Hf4Sm3RbSb2Te2O24 (P-3, #147) was studied in r2SCAN, where its rigidity modulus equals 45 GPa and its modulus of elasticity in tension equals 115 GPa.